DFT results

r2SCAN predicts that CaLuCuSe2S [Cmcm, no. 63] has an average volume of calcium atoms by Bader partitioning of 14.1 Å³, an average volume of lutetium atoms by Bader partitioning of 13.8 Å³, an average volume of copper atoms by Bader partitioning of 13.4 Å³, an average volume of selenium atoms by Bader partitioning of 30.8 Å³ and an average volume of sulfur atoms by Bader partitioning of 25.4 Å³. r2SCAN gives BaPd2Au [R-3m, no. 166] an average volume of barium atoms by Bader partitioning of 23.7 Å³, an average volume of palladium atoms by Bader partitioning of 19.9 Å³ and an average volume of gold atoms by Bader partitioning of 21.7 Å³. r2SCAN+rVV10 predicts that Rb2ZrI4Br2 [I4/mmm] has an average volume of rubidium atoms by Bader partitioning of 31.0 Å³, an average volume of zirconium atoms by Bader partitioning of 13.5 Å³, an average volume of iodine atoms by Bader partitioning of 49.5 Å³ and an average volume of bromine atoms by Bader partitioning of 39.4 Å³. r2SCAN+rVV10 gives CaLa2N [R3m] an average volume of calcium atoms by Bader partitioning of 34.8 Å³, an average volume of lanthanum atoms by Bader partitioning of 32.2 Å³ and an average volume of nitrogen atoms by Bader partitioning of 16.1 Å³. r2SCAN predicts that CsTl [Fddd, no. 70] has an average volume of cesium atoms by Bader partitioning of 47.9 Å³ and an average volume of thallium atoms by Bader partitioning of 49.5 Å³. r2SCAN+U gives Tl3FeF6 [P21/c] an average volume of thallium atoms by Bader partitioning of 28.4 Å³, an average volume of iron atoms by Bader partitioning of 7.2 Å³ and an average volume of fluorine atoms by Bader partitioning of 14.7 Å³. r2SCAN predicts that CrPd14Te [P4/mmm, no. 123] has an average volume of chromium atoms by Bader partitioning of 10.9 Å³, an average volume of palladium atoms by Bader partitioning of 15.4 Å³ and an average volume of tellurium atoms by Bader partitioning of 17.4 Å³. r2SCAN predicts that Mg5Ga4Al4 [I4/m] has an average volume of magnesium atoms by Bader partitioning of 7.7 Å³, an average volume of gallium atoms by Bader partitioning of 36.2 Å³ and an average volume of aluminum atoms by Bader partitioning of 15.0 Å³. r2SCAN gives SrYIO6 [P-31c] an average volume of strontium atoms by Bader partitioning of 18.0 Å³, an average volume of yttrium atoms by Bader partitioning of 13.1 Å³, an average volume of iodine atoms by Bader partitioning of 8.4 Å³ and an average volume of oxygen atoms by Bader partitioning of 16.4 Å³. r2SCAN gives Zr2PdGe2 [P4/mbm, no. 127] an average volume of zirconium atoms by Bader partitioning of 15.0 Å³, an average volume of palladium atoms by Bader partitioning of 21.0 Å³ and an average volume of germanium atoms by Bader partitioning of 19.2 Å³. r2SCAN+rVV10 gives BaSr2Pd2 [Cmc21, no. 36] an average volume of barium atoms by Bader partitioning of 36.4 Å³, an average volume of strontium atoms by Bader partitioning of 31.7 Å³ and an average volume of palladium atoms by Bader partitioning of 34.4 Å³. r2SCAN gives SrPtP2O7 [Imma, no. 74] an average volume of strontium atoms by Bader partitioning of 17.8 Å³, an average volume of platinum atoms by Bader partitioning of 17.9 Å³, an average volume of phosphorus atoms by Bader partitioning of 2.8 Å³ and an average volume of oxygen atoms by Bader partitioning of 15.6 Å³. r2SCAN predicts that Mg3Rh2Zn4 [C2/m, no. 12] has an average volume of magnesium atoms by Bader partitioning of 5.6 Å³, an average volume of rhodium atoms by Bader partitioning of 24.4 Å³ and an average volume of zinc atoms by Bader partitioning of 17.0 Å³. r2SCAN predicts that Y2RhSe [Cmcm] has an average volume of yttrium atoms by Bader partitioning of 15.8 Å³, an average volume of rhodium atoms by Bader partitioning of 28.9 Å³ and an average volume of selenium atoms by Bader partitioning of 31.3 Å³. r2SCAN gives La2Zn17 [R-3m, no. 166] an average volume of lanthanum atoms by Bader partitioning of 22.2 Å³ and an average volume of zinc atoms by Bader partitioning of 15.6 Å³. r2SCAN gives Ni7Pt5 [C2/m, no. 12] an average volume of platinum atoms by Bader partitioning of 16.3 Å³. r2SCAN+rVV10 gives YScSb2 [Pmmn] an average volume of yttrium atoms by Bader partitioning of 16.5 Å³, an average volume of scandium atoms by Bader partitioning of 12.5 Å³ and an average volume of antimony atoms by Bader partitioning of 40.2 Å³. r2SCAN+rVV10 gives Ba2AlAsSe5 [Pnma] an average volume of barium atoms by Bader partitioning of 27.5 Å³, an average volume of aluminum atoms by Bader partitioning of 5.8 Å³, an average volume of arsenic atoms by Bader partitioning of 21.3 Å³ and an average volume of selenium atoms by Bader partitioning of 36.3 Å³. r2SCAN gives AgAu4Zn8 [Pmm2, no. 25] an average volume of silver atoms by Bader partitioning of 18.1 Å³, an average volume of gold atoms by Bader partitioning of 20.7 Å³ and an average volume of zinc atoms by Bader partitioning of 13.1 Å³. r2SCAN gives AcCuAsH [P3m1, no. 156] an average volume of actinium atoms by Bader partitioning of 23.8 Å³, an average volume of copper atoms by Bader partitioning of 14.4 Å³, an average volume of arsenic atoms by Bader partitioning of 27.0 Å³ and an average volume of hydrogen atoms by Bader partitioning of 6.9 Å³. r2SCAN predicts that Sb3O4F [P21/c, no. 14] has an average volume of antimony atoms by Bader partitioning of 21.5 Å³, an average volume of oxygen atoms by Bader partitioning of 14.8 Å³ and an average volume of fluorine atoms by Bader partitioning of 15.2 Å³. r2SCAN+rVV10 predicts that CuGaI2Br2 [P1, no. 1] has an average volume of copper atoms by Bader partitioning of 16.2 Å³, an average volume of gallium atoms by Bader partitioning of 14.2 Å³, an average volume of iodine atoms by Bader partitioning of 43.7 Å³ and an average volume of bromine atoms by Bader partitioning of 36.5 Å³. r2SCAN predicts that CaPtSn2 [Cmcm, no. 63] has an average volume of calcium atoms by Bader partitioning of 14.4 Å³, an average volume of platinum atoms by Bader partitioning of 26.8 Å³ and an average volume of tin atoms by Bader partitioning of 25.6 Å³. r2SCAN gives Zr5Bi3N [P63/mcm] an average volume of zirconium atoms by Bader partitioning of 16.5 Å³, an average volume of bismuth atoms by Bader partitioning of 31.2 Å³ and an average volume of nitrogen atoms by Bader partitioning of 12.8 Å³.